r2SCAN+rVV10 gives C7H5AlCl2O2 (P-1) an inverse volume compressibility of 10.8 GPa.